DFT results

monoclinic InV₂O₆ (space group C2/m, monoclinic), +0.75% equibiaxial strain in (001) by r²SCAN → calculated band gap 0.00 eV
rhombohedral CoIrZr₂ (space group R3̄m, rhombohedral), +1.5% shear, axes [110] and [001] by HSE06 → calculated band gap 0.00 eV
tetragonal ZnTi₅Si₂ (space group I4/mmm, tetragonal) by r²SCAN → calculated band gap 0.00 eV
cubic Pt₄FeZr (space group F4̄3m, cubic) by PBEsol+DMFT → calculated band gap 0.00 eV
monoclinic Al₅ScIn₂N₈ (space group Cm, monoclinic) by GW (G0W0@r²SCAN) → calculated band gap 3.29 eV
NbPdSi (space group Pnma), +2.4% biaxial strain in the (010) plane by HSE06 → calculated band gap 0.00 eV
tetragonal MgCaRb₂Sb₂ (space group P4̄m2, tetragonal), ε = +1% along [001], all other strain components zero by GW (G0W0@PBEsol) → calculated band gap 1.78 eV
cubic GaTl₃Ni₄Mn₄Nb₄ (space group P4̄3m, cubic), at the lattice parameters of Nb₄Mn₄Ni₄Al₃Ga by HISS → calculated band gap 0.00 eV
monoclinic Ti₃Te₄ (space group C2/m, monoclinic), external pressure of 4.5 GPa by HSE06 → calculated band gap 0.00 eV
orthorhombic Zn₂Cu₂SSe₃ (space group Cmmm, orthorhombic) by HSE06 → calculated band gap 0.00 eV
Ta5Mn4Ni (space group P4/mmm), at 12 GPa by r²SCAN-L → calculated band gap 0.00 eV
rhombohedral W₂S₃Se (space group R3m, rhombohedral) by DD-r²SCANH+SOC → calculated band gap 1.23 eV